Computed values

Task: estimate the RPBE//rev-vdW-DF2 result for Mo(N(CH3)2)4 adsorbed on Mo(110) precovered with 11.4 O per nm² (1.75 nm² cell) (remark: the same calculation in rev-vdW-DF2 missed its lab check on clean surfaces; includes a transfer of charge that depends on the cell, and is probably overstated; an adsorbed state may be short-lived; it may split as it lands; the layer has a lower arrangement that the search missed; it binds differently on the clean surface).
Answer: weakening of adsorption relative to the clean surface (positive if weaker) -0.31 eV

Task: estimate the r2SCAN+rVV10//rev-vdW-DF2 result for RuCl2(CO)2 adsorbed on Ru(0001) with an I precoverage of 4.9 nm⁻² (surface cell area 1.02 nm²) (remark: the same calculation in rev-vdW-DF2 missed its lab check on clean surfaces; it binds differently on the clean surface).
Answer: weakening of adsorption relative to the clean surface (positive if weaker) 2.42 eV

Task: estimate the RPBE//rev-vdW-DF2 result for Ir(MeCp)(chd) adsorbed on Ir(111) precovered with 5.6 NH per nm² (1.61 nm² cell, chd: 1,3-cyclohexadiene) (remark: the same calculation in rev-vdW-DF2 missed its lab check on clean surfaces; the layer has a lower arrangement that the search missed; the search may have missed a lower arrangement of the layer; it binds differently on the clean surface).
Answer: weakening of adsorption relative to the clean surface (positive if weaker) -0.20 eV

Task: estimate the RPBE//rev-vdW-DF2 result for Ni(CO)4 adsorbed on Al/Ni-terminated NiAl(110) precovered with 4.3 C2H5 per nm² (0.94 nm² cell) (remark: the same calculation in rev-vdW-DF2 missed its lab check on clean surfaces; it binds differently on the clean surface).
Answer: weakening of adsorption relative to the clean surface (positive if weaker) 0.05 eV

Q: What does r2SCAN+rVV10//rev-vdW-DF2 give for Rh(Me-amd)(CO)2 adsorbed on Rh(111) precovered with 23.5 B per nm² (1.57 nm² cell, Me-amd: N,N'-dimethylacetamidinate) (remark: the same calculation in rev-vdW-DF2 missed its lab check on clean surfaces; the surface itself rearranges; an adsorbed state may be short-lived; the layer has a lower arrangement that the search missed; the search may have missed a lower arrangement of the layer; the slab's lower magnetic state isn't used; it binds differently on the clean surface)?
A: The weakening of adsorption relative to the clean surface (positive if weaker) is 1.13 eV.

Q: What does rev-vdW-DF2 give for AlH(CH3) adsorbed on Al-terminated θ-CuAl2(001) precovered with 2.2 hfac per nm² (1.83 nm² cell, hfac: hexafluoroacetylacetonate) (remark: this method missed its lab check on clean surfaces; the layer rearranges into a lower form than its reference; the search may have missed a lower arrangement of the layer; the clean surface's cell may differ in width)?
A: The weakening of adsorption relative to the clean surface (positive if weaker) is -0.20 eV.